First-principles data

Formula; Symmetry; Method; Result
AlBa2MoO6; I4/mmm, #139; r2SCAN+U; calculated least direct gap 0.86 eV
PdSe5Y6; C2/m, #12; r2SCAN; "mean Bader charge (Y) 1.73 e; mean Bader charge (Pd) -2.42 e; mean Bader charge (Se) -1.59 e"
Ge2KZn2; I4/mmm, #139; r2SCAN; "interband ε2 (0.5 eV) 5.4; interband ε2 (0.75 eV) 6.7; interband ε2 (1 eV) 6.9; interband ε2 (1.25 eV) 6.8; interband ε2 (1.5 eV) 4.3; interband ε2 (2 eV) 9.9"
Pt9VZn2; P4/mmm, #123; r2SCAN; "mean Bader charge (V) 1.45 e; mean Bader charge (Pt) -0.34 e; mean Bader charge (Zn) 0.78 e"
defect antifluorite CoLi6O4; -; r2SCAN+U; "energy above hull 0.0 meV/atom; density 2.80 g/cm³"
BiMg2O6Zr; R3, #146; r2SCAN; calculated band gap 0.31 eV
C22H22MnN8O6S2; P-1, #2; r2SCAN+rVV10; "nearest neighbours (N–H) 1.02 Å; nearest neighbours (C–H) 1.08 Å; nearest neighbours (C–N) 1.32 Å; nearest neighbours (C–C) 1.37 Å; nearest neighbours (O–S) 1.46 Å; nearest neighbours (Mn–O) 2.19 Å"
Ac2PuS6Tl3; C2/m, #12; HSE06; calculated least direct gap 2.97 eV
Bi2Cl7Se2; P4/n, #85; r2SCAN+rVV10; "mean Bader basin volume (Bi) 20.1 Å³; mean Bader basin volume (Se) 25.1 Å³; mean Bader basin volume (Cl) 28.0 Å³"
Cs5P2I2; Cmce; r2SCAN+rVV10; "energy above hull 26 meV/atom; cohesive energy 2.61 eV/atom; density 4.12 g/cm³; formation energy with spin-orbit coupling -1.061 eV/atom"
Ag2AuIn; I-4m2, #119; r2SCAN; "mean Bader basin volume (Ag) 17.4 Å³; mean Bader basin volume (Au) 21.4 Å³; mean Bader basin volume (In) 17.2 Å³"
AuGaI4; I-4; HSE06; calculated band gap 2.86 eV